DFT results

IrP2 (Fdd2) / DFT-HSE06 / theoretical E_g: 1.10 eV; vs lab value: IrP2 (P21/c): optical gap = 1.1 eV (298 K)
NOPF6 (R3m) / r2SCAN+rVV10 / theoretical E_g: 2.18 eV